Calculated properties

Calculations on tetragonal FePt3Zn2 (P4/mmm) with DFT-r2SCAN yield a cell volume per atom of 14.2 A^3/atom.
With DFT-r2SCAN, we obtain for tetragonal Mn3Pt12Zn (P4/mmm) a distance between nearest platinum atoms of 2.75 Å, a minimum Pt–Zn interatomic distance of 2.75 Å and a minimum Mn–Pt interatomic distance of 2.76 Å.